Computed values

[DFT-r2SCAN] RaCoO6At (space group P312, no. 149), neutral native astatine interstitial (At_i), 27 atoms per supercell, pure elements as reference: formation energy = 3.71 eV
[PET-OMAD-S (machine-learned potential)] CoAl6Ge2 (space group P31m, no. 157), neutral missing aluminum atom (v_Al) (10-fold site), 27 atoms per supercell, pure elements as reference: formation energy = 1.26 eV
[SevenNet-0+D3(BJ) (machine-learned potential)] TiSn4S2Se8 (space group P3m1, no. 156), neutral selenium-on-sulfur antisite defect (Se_S) (site 1 of 2), 60 atoms per supercell, pure elements as reference: formation energy = 0.19 eV
[r2SCAN-L] YPd4Sb2 (space group P42/mnm), neutral Y-on-Sb antisite, 28-atom cell, from the pure elements (remark: doubtful: it includes the strain energy of another functional's geometry): formation energy = 0.47 eV
[DFT-HSE06] La2WO6 (space group P21/c, no. 14), neutral missing oxygen atom (v_O) (site 1 of 3), 36 atoms per supercell, pure elements as reference: formation energy = 5.58 eV
[OFR2] Hf9In2Al (space group P4/mmm, no. 123), neutral interstitial hydrogen atom (H_i), 24 atoms per supercell, pure elements as reference (remark: doubtful: it includes the strain energy of another functional's geometry): formation energy = -0.70 eV
[MACE-MPA-0 (machine-learned potential)] Mo3VSe8 (space group Pmm2, no. 25), neutral missing molybdenum atom (Va_Mo) (site 3 of 3), 24 atoms per supercell, pure elements as reference (remark: doubtful: it includes the strain energy of another functional's geometry): formation energy = 3.82 eV
[DFT-HSE06] La2Pd6BSn (space group C2/m), neutral Sn interstitial, 30-atom cell, from the pure elements (remark: doubtful: it includes the strain energy of another functional's geometry): formation energy = 0.42 eV
[DFT-r2SCAN] Pb7S3Se3Te (space group P1, no. 1), neutral tellurium-on-selenium antisite defect (Te_Se) (site 3 of 3), 28 atoms per supercell, pure elements as reference: formation energy = 0.55 eV
[DFT-HSE06] BaLaNO (space group Pmc21), neutral N interstitial, 32-atom cell, from the pure elements: formation energy = 0.43 eV
[MS0] Si15C (space group Cmm2, no. 35), neutral missing silicon atom (v_Si) (site 5 of 7), Si-rich limit, 32-atom supercell (remark: doubtful: it includes the strain energy of another functional's geometry): formation energy = 3.68 eV
[PET-MAD-S 1.6 (machine-learned potential)] ordered PbSe0.375Te0.625 (space group Pmm2, no. 25), neutral missing lead atom (v_Pb) (site 2 of 6), 32 atoms per supercell, pure elements as reference: formation energy = 1.09 eV